Computed values

Formula  Symmetry  Case  Functional  Remark  Static dielectric constant ε0
half-Heusler TaIrGe  -  (110) in-plane biaxial strain of -1%  r²SCAN  -  24
Al2SnSe  #122  (110) in-plane biaxial strain of +3%  r²SCAN  doubtful  15